Calculated properties

[r2SCAN meta-GGA] FeAuBi3 (P21/m, no. 11) (remark: doubtful): mean density of states in a window of roughly ±0.2 eV centred on E_F = 0.459 states/eV per atom
[r2SCAN meta-GGA] Rh2Ge (P-62m, no. 189), using the Pd2Ge cell parameters: mean density of states in a window of roughly ±0.2 eV centred on E_F = 1.103 states/eV per atom